First-principles data

When an unsupported 2-cation-layer HfO2 (110) slab cleaved from the tetragonal P42/nmc phase (indexed with a = 3.6 Å, b = 3.6 Å, c = 5.2 Å, slab cell relaxed in plane at fixed symmetry, per-area values normalized to the as-cut area, no adsorbates) is calculated with PBEsol on r2SCAN+rVV10 geometries (remark: not checked against measurements; the film left that phase as it relaxed, and what it became depends on the search), the surface excess energy per unit area relative to the parent crystal, averaged over both sides is 2.213 J m-2, the relative energy ΔE referenced to monoclinic P21/c bulk is 1930.3 meV per cation and the abs. face-to-face vacuum-level offset is 0.00 eV. We ran HSE06 on r2SCAN+rVV10 geometries on a freestanding Hf0.5Zr0.5O2 membrane with (111) faces and 3 cation layers, derived from the polar oIII polymorph (Pca2_1) (polar c axis, alternating Hf/Zr planes, 4 × (O → 2 F) per 45 Å² surface cell on each side) (remark: not checked against measurements; includes the effect of the field from its faces' net charge; it may have no barrier to the lower form; only metastable) and found that its surface excess energy per unit area, averaged over the top and bottom surfaces and referenced to the crystal and free HF and H2O at 0 K is -0.737 J m-2, its energy with respect to the bulk monoclinic (P21/c) phase and isolated HF and H2O molecules at 0 K is -281.6 meV per cation and its E(products) − E(reactants) per O replaced by 2 F when the clean slab reacts with HF and liberates H2O is -1.396 eV. We ran PBEsol on r2SCAN+rVV10 geometries on an unsupported 8-cation-layer ZrO2 (100) slab cleaved from the tetragonal P42/nmc phase (+3% biaxially strained bare slab, indexed to a 3.6 × 3.6 × 5.2 Å cell) (remark: not checked against measurements; the film left that phase as it relaxed, and what it became depends on the search) and found that its (E_slab − N·E_bulk)/(2A), with E_bulk at the same strain as the slab is 1.173 J m-2, its excess energy over the strain-free bulk monoclinic polymorph (P21/c) is 501.0 meV per cation and its abs. face-to-face vacuum-level offset is 0.00 eV.